Relaxed structures from a DFT study of a neutral Se atom on Ge's site in Cl-covered Ge(001)-2×1

They can include metastable forms and reference structures, such as a clean host or a free molecule. Learned potentials proposed many of the starting structures, and made any amorphous part.

A slab (Cl8Ge111H16Se), relaxed in r2SCAN+rVV10 with the first 32 atoms held:
136
Lattice="11.3144 0 0 0 11.3144 0 0 0 35" pbc="T T F"
H 3.415 0.586 6
H 9.072 0.586 6
H 5.071 2.242 6
H 10.728 2.242 6
H 0.586 3.415 6
H 6.244 3.415 6
H 2.242 5.071 6
H 7.899 5.071 6
H 3.415 6.244 6
H 9.072 6.244 6
H 5.071 7.899 6
H 10.728 7.899 6
H 0.586 9.072 6
H 6.244 9.072 6
H 2.242 10.728 6
H 7.899 10.728 6
Ge 4.243 1.414 7
Ge 9.9 1.414 7
Ge 1.414 4.243 7
Ge 7.072 4.243 7
Ge 4.243 7.072 7
Ge 9.9 7.072 7
Ge 1.414 9.9 7
Ge 7.072 9.9 7
Ge 0 0 8.414
Ge 5.657 0 8.414
Ge 2.829 2.829 8.414
Ge 8.486 2.829 8.414
Ge 0 5.657 8.414
Ge 5.657 5.657 8.414
Ge 2.829 8.486 8.414
Ge 8.486 8.486 8.414
Ge 1.414 1.414 9.819
Ge 7.072 1.414 9.825
Ge 4.242 4.243 9.818
Ge 9.9 4.243 9.82
Ge 1.414 7.072 9.825
Ge 7.072 7.071 9.819
Ge 4.243 9.9 9.82
Ge 9.9 9.9 9.822
Ge 2.828 0 11.229
Ge 0 2.827 11.229
Ge 5.653 2.832 11.232
Ge 2.831 5.654 11.233
Ge 8.486 5.658 11.229
Ge 5.659 8.485 11.229
Ge 11.313 8.488 11.237
Ge 8.488 11.312 11.237
Ge 4.239 1.415 12.642
Ge 9.905 1.415 12.647
Ge 1.414 4.239 12.643
Ge 7.071 4.247 12.641
Ge 4.247 7.072 12.643
Ge 9.895 7.07 12.646
Ge 1.416 9.905 12.646
Ge 7.07 9.895 12.646
Ge 8.487 2.834 14.05
Ge 5.652 11.313 14.049
Ge 0.007 0.006 14.066
Ge 2.819 2.819 14.062
Ge 5.667 5.667 14.062
Ge 11.31 5.651 14.051
Ge 2.834 8.489 14.051
Ge 8.48 8.479 14.066
Ge 1.409 7.076 15.45
Ge 1.414 1.412 15.505
Ge 7.078 1.407 15.451
Ge 4.244 4.242 15.45
Ge 9.898 4.242 15.473
Ge 7.073 7.072 15.505
Ge 4.244 9.902 15.473
Ge 9.901 9.899 15.464
Ge 5.661 2.824 16.85
Ge 2.826 5.659 16.848
Ge 11.293 2.826 16.91
Ge 8.503 5.656 16.913
Ge 0.001 8.485 16.874
Ge 5.659 8.506 16.909
Ge 2.83 11.297 16.913
Ge 8.487 11.312 16.875
Ge 4.282 1.404 18.279
Ge 9.88 1.39 18.324
Ge 7.081 4.203 18.279
Ge 1.401 4.282 18.274
Ge 4.203 7.085 18.273
Ge 9.92 7.093 18.321
Ge 1.392 9.879 18.322
Ge 7.095 9.919 18.324
Ge 2.773 2.78 19.597
Ge 5.705 5.712 19.596
Ge 5.69 0.03 19.744
Ge 8.456 2.794 19.744
Ge 0.028 5.686 19.74
Ge 2.799 8.457 19.74
Ge 8.517 8.513 19.746
Ge 11.287 11.283 19.746
Ge 1.42 1.412 21.076
Ge 9.902 4.239 21.064
Ge 7.073 7.065 21.076
Ge 4.246 9.897 21.064
Se 4.246 4.24 21.178
Ge 1.418 7.067 21.244
Ge 7.072 1.413 21.258
Ge 9.903 9.896 21.258
Ge 0.002 2.836 22.457
Ge 8.487 5.637 22.46
Ge 5.65 8.483 22.456
Ge 2.848 11.312 22.46
Ge 8.486 -0.001 22.706
Ge 0.007 8.477 22.702
Ge 5.722 2.762 22.82
Ge 2.775 5.71 22.792
Ge 9.967 1.484 24.009
Ge 1.341 4.163 24.037
Ge 9.847 6.988 24.005
Ge 4.322 7.144 24.037
Ge 7.001 9.832 24.009
Ge 1.497 9.953 24.005
Ge 4.187 1.313 24.054
Ge 7.172 4.298 24.054
Ge 0.524 0.508 25.251
Ge 2.306 2.285 25.279
Ge 9.038 3.344 25.32
Ge 10.802 5.136 25.309
Ge 6.199 6.179 25.279
Ge 7.977 7.96 25.251
Ge 3.349 8.997 25.309
Ge 5.141 10.761 25.319
Cl 2.815 2.814 27.301
Cl 8.51 2.77 27.324
Cl 0.031 5.725 27.305
Cl 5.672 5.672 27.302
Cl 2.759 8.454 27.305
Cl 8.507 8.492 27.267
Cl 5.716 11.29 27.324
Cl 11.306 11.292 27.266

A slab (Cl8Ge111H16Se), relaxed in r2SCAN+rVV10 with the first 32 atoms held:
136
Lattice="11.3144 0 0 0 11.3144 0 0 0 35" pbc="T T F"
H 3.415 0.586 6
H 9.072 0.586 6
H 5.071 2.242 6
H 10.728 2.242 6
H 0.586 3.415 6
H 6.244 3.415 6
H 2.242 5.071 6
H 7.899 5.071 6
H 3.415 6.244 6
H 9.072 6.244 6
H 5.071 7.899 6
H 10.728 7.899 6
H 0.586 9.072 6
H 6.244 9.072 6
H 2.242 10.728 6
H 7.899 10.728 6
Ge 4.243 1.414 7
Ge 9.9 1.414 7
Ge 1.414 4.243 7
Ge 7.072 4.243 7
Ge 4.243 7.072 7
Ge 9.9 7.072 7
Ge 1.414 9.9 7
Ge 7.072 9.9 7
Ge 0 0 8.414
Ge 5.657 0 8.414
Ge 2.829 2.829 8.414
Ge 8.486 2.829 8.414
Ge 0 5.657 8.414
Ge 5.657 5.657 8.414
Ge 2.829 8.486 8.414
Ge 8.486 8.486 8.414
Ge 1.414 1.414 9.817
Ge 7.071 1.414 9.825
Ge 4.242 4.243 9.826
Ge 9.9 4.242 9.818
Ge 1.414 7.072 9.825
Ge 7.071 7.072 9.813
Ge 4.242 9.901 9.818
Ge 9.9 9.901 9.826
Ge 2.827 0.002 11.227
Ge 8.486 0.001 11.24
Ge 0.001 2.828 11.226
Ge 5.656 2.828 11.24
Ge 2.827 5.657 11.24
Ge 8.484 5.659 11.222
Ge 0.001 8.487 11.24
Ge 5.659 8.484 11.222
Ge 4.237 1.408 12.648
Ge 9.906 1.421 12.648
Ge 1.408 4.237 12.648
Ge 7.078 4.249 12.643
Ge 4.249 7.078 12.643
Ge 9.894 7.065 12.643
Ge 1.42 9.906 12.648
Ge 7.065 9.894 12.643
Ge 0.006 0.007 14.062
Ge 2.822 2.823 14.062
Ge 8.493 2.84 14.058
Ge 5.663 5.663 14.056
Ge 11.304 5.65 14.058
Ge 2.84 8.494 14.058
Ge 8.48 8.481 14.056
Ge 5.649 11.304 14.058
Ge 7.071 1.414 15.442
Ge 1.414 7.072 15.442
Ge 1.414 1.415 15.497
Ge 4.244 4.246 15.455
Ge 9.899 4.244 15.498
Ge 7.071 7.072 15.488
Ge 4.243 9.9 15.499
Ge 9.898 9.899 15.455
Ge 2.828 0.001 16.923
Ge 8.484 0.002 16.853
Ge 0 2.829 16.923
Ge 5.658 2.827 16.852
Ge 2.827 5.66 16.853
Ge 8.479 5.664 16.919
Ge 0.002 8.486 16.852
Ge 5.663 8.48 16.921
Ge 4.264 1.445 18.304
Ge 9.878 1.384 18.303
Ge 7.054 4.21 18.301
Ge 1.444 4.265 18.303
Ge 4.211 7.055 18.303
Ge 9.933 7.089 18.301
Ge 1.384 9.879 18.304
Ge 7.088 9.932 18.303
Ge 5.688 0.042 19.719
Ge 8.454 2.787 19.718
Ge 2.854 2.856 19.722
Ge 5.521 5.519 19.672
Ge 0.042 5.689 19.718
Ge 2.786 8.455 19.719
Ge 8.624 8.622 19.671
Ge 11.287 11.29 19.722
Ge 1.411 1.417 21.046
Ge 9.926 4.217 21.018
Ge 4.212 9.931 21.023
Se 7.068 7.075 21.059
Ge 7.07 1.416 21.229
Ge 1.413 7.073 21.229
Ge 4.212 4.215 21.26
Ge 9.928 9.931 21.259
Ge 2.821 0.007 22.433
Ge 0.001 2.827 22.431
Ge 8.581 5.562 22.485
Ge 5.553 8.59 22.497
Ge 8.482 0.018 22.691
Ge 5.656 2.814 22.69
Ge 2.811 5.661 22.691
Ge 0.015 8.487 22.69
Ge 4.175 1.337 23.993
Ge 9.964 1.496 23.991
Ge 1.333 4.179 23.991
Ge 7.132 4.29 24.001
Ge 9.853 7.01 24.001
Ge 4.283 7.138 24.009
Ge 7.005 9.86 24.008
Ge 1.492 9.969 23.993
Ge 0.521 0.527 25.237
Ge 2.302 2.307 25.237
Ge 6.181 6.185 25.224
Ge 7.958 7.962 25.224
Ge 9.01 3.354 25.272
Ge 10.789 5.133 25.272
Ge 3.347 9.015 25.279
Ge 5.128 10.796 25.28
Cl 5.663 5.662 27.245
Cl 8.48 8.48 27.245
Cl 5.646 0.034 27.297
Cl 11.304 0 27.253
Cl 2.829 2.838 27.254
Cl 8.479 2.805 27.287
Cl 0.024 5.663 27.287
Cl 2.795 8.497 27.297

A slab (Cl8Ge111H16Se), relaxed in r2SCAN+rVV10 with the first 32 atoms held:
136
Lattice="11.3144 0 0 0 11.3144 0 0 0 35" pbc="T T F"
H 3.415 0.586 6
H 9.072 0.586 6
H 5.071 2.242 6
H 10.728 2.242 6
H 0.586 3.415 6
H 6.244 3.415 6
H 2.242 5.071 6
H 7.899 5.071 6
H 3.415 6.244 6
H 9.072 6.244 6
H 5.071 7.899 6
H 10.728 7.899 6
H 0.586 9.072 6
H 6.244 9.072 6
H 2.242 10.728 6
H 7.899 10.728 6
Ge 4.243 1.414 7
Ge 9.9 1.414 7
Ge 1.414 4.243 7
Ge 7.072 4.243 7
Ge 4.243 7.072 7
Ge 9.9 7.072 7
Ge 1.414 9.9 7
Ge 7.072 9.9 7
Ge 0 0 8.414
Ge 5.657 0 8.414
Ge 2.829 2.829 8.414
Ge 8.486 2.829 8.414
Ge 0 5.657 8.414
Ge 5.657 5.657 8.414
Ge 2.829 8.486 8.414
Ge 8.486 8.486 8.414
Ge 1.413 1.413 9.821
Ge 7.071 1.417 9.822
Ge 4.246 4.243 9.822
Ge 9.9 4.241 9.819
Ge 1.415 7.071 9.825
Ge 7.069 7.071 9.819
Ge 4.241 9.9 9.821
Ge 9.9 9.901 9.825
Ge 8.484 0.005 11.233
Ge -0.001 2.827 11.229
Ge 5.652 2.823 11.241
Ge 2.835 5.656 11.233
Ge 8.484 5.656 11.228
Ge 5.655 8.485 11.229
Ge 11.311 8.483 11.24
Ge 2.825 11.312 11.233
Ge 9.904 1.416 12.65
Ge 1.419 4.237 12.633
Ge 7.072 4.244 12.644
Ge 9.891 7.064 12.649
Ge 7.065 9.903 12.634
Ge 4.235 1.407 12.655
Ge 4.243 7.076 12.65
Ge 1.413 9.9 12.653
Ge 0.003 5.646 14.044
Ge 8.472 8.487 14.047
Ge 0 0.002 14.07
Ge 2.813 2.817 14.064
Ge 8.489 2.836 14.06
Ge 5.664 5.661 14.061
Ge 2.829 8.487 14.07
Ge 5.645 11.299 14.064
Ge 1.411 1.407 15.505
Ge 7.08 1.397 15.454
Ge 9.92 4.236 15.475
Ge 4.226 4.253 15.456
Ge 1.401 7.066 15.46
Ge 7.064 7.09 15.478
Ge 4.235 9.897 15.506
Ge 9.892 9.888 15.46
Ge 5.559 2.728 16.809
Ge 8.567 5.733 16.834
Ge 11.301 2.817 16.928
Ge 2.803 5.645 16.874
Ge 5.643 8.472 16.93
Ge 11.307 8.482 16.87
Ge 2.813 11.3 16.935
Ge 8.471 11.29 16.873
Ge 4.233 1.408 18.346
Ge 9.873 1.359 18.31
Ge 1.414 4.249 18.32
Se 7.025 4.202 18.337
Ge 4.181 7.05 18.315
Ge 9.925 7.101 18.325
Ge 1.375 9.868 18.323
Ge 7.073 9.903 18.319
Ge 2.82 2.84 19.744
Ge 0.007 5.667 19.737
Ge 2.762 8.436 19.746
Ge 8.489 8.496 19.737
Ge 5.663 11.31 19.744
Ge 11.257 11.255 19.746
Ge 8.506 2.668 19.831
Ge 5.485 5.682 19.84
Ge 1.378 1.391 21.07
Ge 9.88 4.232 21.079
Ge 7.051 7.058 21.081
Ge 4.213 9.871 21.071
Ge 7.027 1.36 21.277
Ge 4.176 4.206 21.283
Ge 1.385 7.044 21.252
Ge 9.865 9.877 21.252
Ge 2.795 11.288 22.449
Ge 11.29 2.811 22.462
Ge 8.446 5.625 22.461
Ge 5.632 8.471 22.464
Ge 5.618 2.798 22.712
Ge 2.778 5.632 22.727
Ge 11.275 8.453 22.701
Ge 8.452 11.274 22.722
Ge 4.136 1.316 24.013
Ge 9.933 1.458 23.999
Ge 1.308 4.154 24.041
Ge 7.095 4.275 24.011
Ge 9.795 6.974 24.016
Ge 4.277 7.115 24.001
Ge 6.974 9.807 24.04
Ge 1.443 9.936 23.997
Ge 0.486 0.492 25.254
Ge 2.267 2.271 25.276
Ge 8.962 3.313 25.268
Ge 10.736 5.098 25.283
Ge 6.135 6.144 25.266
Ge 7.92 7.92 25.279
Ge 3.312 8.982 25.257
Ge 5.091 10.763 25.278
Cl 2.788 2.768 27.302
Cl 8.414 2.758 27.273
Cl 5.589 5.601 27.275
Cl 11.242 5.623 27.306
Cl 2.769 8.435 27.265
Cl 8.445 8.424 27.303
Cl 5.587 11.284 27.305
Cl 11.254 11.263 27.262

A slab (Cl8Ge111H16Se), relaxed in r2SCAN+rVV10 with the first 32 atoms held:
136
Lattice="11.3144 0 0 0 11.3144 0 0 0 35" pbc="T T F"
H 3.415 0.586 6
H 9.072 0.586 6
H 5.071 2.242 6
H 10.728 2.242 6
H 0.586 3.415 6
H 6.244 3.415 6
H 2.242 5.071 6
H 7.899 5.071 6
H 3.415 6.244 6
H 9.072 6.244 6
H 5.071 7.899 6
H 10.728 7.899 6
H 0.586 9.072 6
H 6.244 9.072 6
H 2.242 10.728 6
H 7.899 10.728 6
Ge 4.243 1.414 7
Ge 9.9 1.414 7
Ge 1.414 4.243 7
Ge 7.072 4.243 7
Ge 4.243 7.072 7
Ge 9.9 7.072 7
Ge 1.414 9.9 7
Ge 7.072 9.9 7
Ge 0 0 8.414
Ge 5.657 0 8.414
Ge 2.829 2.829 8.414
Ge 8.486 2.829 8.414
Ge 0 5.657 8.414
Ge 5.657 5.657 8.414
Ge 2.829 8.486 8.414
Ge 8.486 8.486 8.414
Ge 1.415 1.415 9.824
Ge 7.077 1.406 9.821
Ge 4.245 4.245 9.824
Ge 9.904 4.242 9.819
Ge 1.406 7.077 9.821
Ge 7.071 7.07 9.821
Ge 4.241 9.904 9.818
Ge 9.9 9.9 9.831
Ge 5.65 2.809 11.227
Ge 11.312 2.828 11.236
Ge 2.808 5.649 11.227
Ge 8.5 5.667 11.227
Ge 5.668 8.5 11.227
Ge 2.828 11.312 11.236
Ge 8.491 0.004 11.251
Ge 0.004 8.491 11.251
Ge 7.161 4.149 12.58
Ge 4.149 7.162 12.579
Ge 4.243 1.403 12.657
Ge 9.915 1.418 12.661
Ge 1.403 4.242 12.658
Ge 9.902 7.072 12.665
Ge 1.418 9.915 12.662
Ge 7.072 9.902 12.665
Ge 0.021 0.021 14.081
Ge 5.66 0.001 14.08
Ge 2.815 2.814 14.061
Ge 8.521 2.827 14.094
Ge 0.002 5.66 14.08
Se 5.675 5.675 14.078
Ge 2.827 8.521 14.093
Ge 8.508 8.508 14.082
Ge 1.424 1.424 15.524
Ge 7.085 1.416 15.478
Ge 4.169 4.168 15.548
Ge 9.917 4.257 15.524
Ge 1.417 7.085 15.477
Ge 4.258 9.916 15.523
Ge 9.921 9.921 15.48
Ge 7.182 7.181 15.63
Ge 2.847 0.02 16.95
Ge 8.504 0.013 16.89
Ge 0.021 2.847 16.95
Ge 5.69 2.833 16.899
Ge 2.834 5.69 16.899
Ge 0.013 8.504 16.89
Ge 8.529 5.668 16.98
Ge 5.669 8.528 16.979
Ge 9.895 1.411 18.334
Ge 4.286 1.452 18.343
Ge 7.068 4.241 18.345
Ge 1.452 4.285 18.343
Ge 4.242 7.067 18.345
Ge 1.412 9.894 18.334
Ge 9.958 7.113 18.355
Ge 7.114 9.958 18.355
Ge 11.304 11.303 19.749
Ge 5.713 0.064 19.774
Ge 8.478 2.818 19.758
Ge 2.882 2.881 19.75
Ge 5.646 5.645 19.761
Ge 0.065 5.713 19.774
Ge 2.818 8.478 19.757
Ge 8.538 8.538 19.753
Ge 1.436 1.435 21.071
Ge 9.922 4.265 21.079
Ge 7.094 7.094 21.076
Ge 4.266 9.921 21.079
Ge 7.095 1.446 21.273
Ge 4.263 4.262 21.263
Ge 1.447 7.094 21.273
Ge 9.922 9.921 21.258
Ge 2.849 0.023 22.456
Ge 0.023 2.849 22.456
Ge 8.506 5.679 22.46
Ge 5.679 8.505 22.46
Ge 8.512 0.025 22.712
Ge 5.681 2.859 22.722
Ge 2.86 5.681 22.722
Ge 0.026 8.512 22.712
Ge 4.197 1.371 24.009
Ge 9.994 1.503 24.014
Ge 1.372 4.196 24.009
Ge 7.16 4.341 24.023
Ge 9.857 7.029 24.007
Ge 4.342 7.159 24.023
Ge 7.03 9.857 24.007
Ge 1.503 9.993 24.014
Ge 0.55 0.55 25.273
Ge 2.328 2.328 25.268
Ge 9.036 3.377 25.265
Ge 10.815 5.157 25.261
Ge 6.217 6.216 25.282
Ge 7.994 7.993 25.27
Ge 3.378 9.035 25.265
Ge 5.158 10.815 25.261
Cl 0.025 0.024 27.29
Cl 5.688 0.031 27.277
Cl 8.516 2.85 27.284
Cl 2.864 2.863 27.281
Cl 0.031 5.687 27.277
Cl 5.689 5.688 27.299
Cl 2.85 8.515 27.284
Cl 8.536 8.535 27.278

A slab (Cl7Ge111H16Se), relaxed in r2SCAN+rVV10 with the first 32 atoms held:
135
Lattice="11.3144 0 0 0 11.3144 0 0 0 35" pbc="T T F"
H 3.415 0.586 6
H 9.072 0.586 6
H 5.071 2.242 6
H 10.728 2.242 6
H 0.586 3.415 6
H 6.244 3.415 6
H 2.242 5.071 6
H 7.899 5.071 6
H 3.415 6.244 6
H 9.072 6.244 6
H 5.071 7.899 6
H 10.728 7.899 6
H 0.586 9.072 6
H 6.244 9.072 6
H 2.242 10.728 6
H 7.899 10.728 6
Ge 4.243 1.414 7
Ge 9.9 1.414 7
Ge 1.414 4.243 7
Ge 7.072 4.243 7
Ge 4.243 7.072 7
Ge 9.9 7.072 7
Ge 1.414 9.9 7
Ge 7.072 9.9 7
Ge 0 0 8.414
Ge 5.657 0 8.414
Ge 2.829 2.829 8.414
Ge 8.486 2.829 8.414
Ge 0 5.657 8.414
Ge 5.657 5.657 8.414
Ge 2.829 8.486 8.414
Ge 8.486 8.486 8.414
Ge 1.414 1.414 9.82
Ge 7.072 1.414 9.823
Ge 4.243 4.243 9.824
Ge 9.901 4.243 9.819
Ge 1.414 7.071 9.823
Ge 7.072 7.071 9.819
Ge 4.243 9.9 9.819
Ge 9.9 9.9 9.824
Ge 2.829 0 11.229
Ge 8.486 0.001 11.236
Ge 0 2.829 11.229
Ge 5.658 2.829 11.236
Ge 2.829 5.658 11.236
Ge 8.487 5.657 11.228
Ge 0.001 8.485 11.236
Ge 5.657 8.486 11.228
Ge 4.241 1.411 12.645
Ge 9.903 1.418 12.645
Ge 1.412 4.24 12.645
Ge 7.076 4.246 12.644
Ge 4.246 7.076 12.644
Ge 9.898 7.068 12.645
Ge 1.418 9.903 12.645
Ge 7.068 9.897 12.645
Ge 0.008 0.008 14.056
Ge 2.823 2.823 14.057
Ge 8.493 2.836 14.058
Ge 5.667 5.667 14.054
Ge 11.309 5.651 14.059
Ge 2.837 8.493 14.058
Ge 8.48 8.48 14.056
Ge 5.651 11.308 14.059
Ge 4.246 4.246 15.449
Ge 1.415 1.415 15.49
Ge 7.072 1.416 15.453
Ge 9.901 4.243 15.492
Ge 1.416 7.072 15.453
Ge 7.074 7.073 15.49
Ge 4.243 9.901 15.492
Ge 9.901 9.901 15.451
Ge 2.83 0.002 16.913
Ge 8.488 0.001 16.857
Ge 0.002 2.83 16.913
Ge 5.658 2.832 16.858
Ge 2.833 5.658 16.858
Ge 8.49 5.66 16.913
Ge 0.001 8.487 16.858
Ge 5.661 8.49 16.913
Ge 4.263 1.439 18.301
Ge 9.882 1.394 18.301
Ge 7.056 4.224 18.299
Ge 1.439 4.263 18.301
Ge 4.224 7.056 18.3
Ge 9.928 7.091 18.304
Ge 1.394 9.882 18.301
Ge 7.092 9.928 18.304
Ge 5.693 0.047 19.718
Ge 8.461 2.801 19.714
Ge 2.852 2.852 19.717
Ge 5.63 5.63 19.71
Ge 0.048 5.692 19.718
Ge 2.801 8.461 19.715
Ge 8.526 8.526 19.705
Ge 11.29 11.289 19.72
Ge 9.92 4.235 21.034
Ge 7.08 7.081 21.021
Ge 4.235 9.92 21.034
Ge 1.413 1.413 21.059
Ge 7.079 1.428 21.236
Ge 4.241 4.241 21.206
Ge 1.428 7.079 21.236
Ge 9.904 9.904 21.222
Ge 11.312 2.827 22.442
Ge 8.508 5.673 22.389
Ge 5.672 8.508 22.389
Ge 2.827 11.313 22.442
Ge 8.498 0.007 22.675
Ge 5.635 2.836 22.674
Ge 2.835 5.635 22.674
Ge 0.007 8.498 22.674
Ge 7.16 4.336 23.929
Ge 4.336 7.159 23.93
Ge 4.171 1.357 23.995
Ge 9.958 1.484 24.006
Ge 1.357 4.169 23.995
Ge 9.854 6.98 23.966
Ge 6.98 9.852 23.965
Ge 1.484 9.958 24.006
Ge 9.003 3.379 25.246
Ge 7.984 7.983 25.202
Ge 3.379 9.002 25.245
Ge 0.528 0.527 25.261
Ge 2.311 2.311 25.27
Ge 10.807 5.133 25.254
Se 6.157 6.156 25.314
Ge 5.134 10.806 25.253
Cl 5.71 0.013 27.261
Cl 2.886 2.886 27.269
Cl 8.422 2.901 27.264
Cl 0.015 5.709 27.261
Cl 2.901 8.422 27.263
Cl 8.417 8.417 27.267
Cl 11.309 11.308 27.28
